DFT results

## fluorinated (-111) facet of m-HfO2 carrying 18.3 F per nm², one impact of a neutral 25 eV Ar atom, incident at 55° from the normal, on a line that passes 1.85 Å from F 1.2 Å above the top and 0.91 Å from F 0.9 Å above the top, slab at 0 K, at the moment of the greatest force on the projectile
RPBE on r2SCAN geometries results
remark: not checked against measurements; one trajectory, not a mean
potential energy (relative to the slab at rest and the projectile far away): 12.06 eV